Computed values

At the r2SCAN + harmonic transition-state theory level, a Si dangling bond (backed by two Si and one Ge, a centre of the Pb family) near the interface of SiO$_2$ on pseudomorphic Si$_{0.75}$Ge$_{0.25}$(001) with the in-plane lattice constant of Si (0.9 Å into the Si0.75Ge0.25 from interface 1, total charge 0, reaction: Si• + H2 → Si-H + H) (remark: one path at one site in one model; the released atom ends up bonded, not free; only H's modes are counted; no tunnelling; the same calculation in HSE06 missed its lab check) shows a ratio of forward rate constants for H and D, k$_f$(H)/k$_f$(D), at 125 °C of 4.9 and a ratio of forward rate constants for H and D, k$_f$(H)/k$_f$(D), at 400 °C of 2.9.